TASK gives V_O with added H near the a-SiO₂/a-InGaZnO₄ interface (model 2) (2.3 Å into the amorphous InGaZnO4 from interface 1) (remark: one site in one model; shallow levels aren't counted; the passivant doesn't stay bonded at the defect; a nearby site is lower; a lower state of another sort isn't counted; includes a wider rearrangement of the stack) a lowest-formation-energy charge state across the whole amorphous InGaZnO₄ band gap of 3 e.
TASK gives an O vacancy with Mg in place of Hf beside it near the interface of amorphous HfO2 on amorphous InGaZnO4 (0.0 Å into the amorphous HfO2 from interface 1) (remark: one site in one model; shallow levels aren't counted; includes a wider rearrangement of the stack) a lowest-formation-energy charge state across the whole amorphous InGaZnO₄ band gap of 0.00 e.
r²SCAN gives H_i point defect near the interface of a-Al₂O₃ on a-InGaZnO₄ (0.4 Å into the amorphous InGaZnO4 from interface 2, bonded to 1 O at charge +1, bonded to 1 In at charge -1) (remark: one site in one model; shallow levels aren't counted) a lowest-formation-energy charge state across the whole amorphous InGaZnO₄ band gap of 1 e.